Simulation summary

Compound; Space group; Case; Theory; Remark; Result; experiment
cubic strontium nickel tungstate; Fm-3m, no. 225; -; PET-OMat-S (machine-learned potential); -; highest zone-center phonon frequency of the computed cell 837.6 cm⁻¹; -
magnesium zirconium oxide Mg2Zr3O8; P63mc, no. 186; -; MACE-MPA-0 (machine-learned potential); -; bulk modulus K 126 GPa; -
InGa2N3; P63mc; neutral Ga vacancy (site 1 of 2), 36-atom cell, from the pure elements; SevenNet-0 (machine-learned potential); -; defect formation energy 6.56 eV; -
zinc indium aluminum oxide Zn3InAlO6; R3m, no. 160; thallium on the zinc site (site 1 of 3), on 1 of 12 sublattice sites; MACE-MPA-0 (machine-learned potential); -; energy of substitution 2.46 eV; -
Zr2Ge2PCl; P4mm, no. 99; nitrogen on the phosphorus site, on 1 of 4 sublattice sites; AM05; doubtful; mean density of states in a window of roughly ±0.4 eV centred on EF 0.243 states/eV per atom; -
As2Sb2Se3Te3; Cm, no. 8; two-dimensional crystal, 1 layer thick; LDA; doubtful; ionization potential (IP) 4.64 eV; -
zinc-blende tantalum(IV) carbide; -; (110)-oriented surface, 3.4 Å slab; revPBE; -; vacuum work function 4.27 eV; TaC (Fm-3m): work function 3.93 eV (298 K)
Sb2SeTe2; R-3m, no. 166; -; LDA; -; formation energy per atom -0.16 eV per atom; -